Simulation summary

Cd2ZnHgSe2Te2 in Cm | r2SCAN (remark: doubtful: it includes the strain energy of another functional's geometry) | enthalpy of mixing ΔH_mix from the R3m end members CdZnSeTe and CdHgSeTe -2.254 meV/atom
Cd₄Zn₃HgSe₄Te₄ in Cm | PBEsol | enthalpy of mixing ΔH_mix from the R3m end members CdZnSeTe and CdHgSeTe -2.950 meV/atom